Calculated properties

Within r2SCAN+U, CrFeO3 (R32) is found to have an incompressibility of 225 GPa.